First-principles data

r2SCAN-L gives Pt4Ni4Ge5Si3 (Cm, no. 8) a density of states within about 0.4 eV of the Fermi energy of 0.325 states/eV per atom.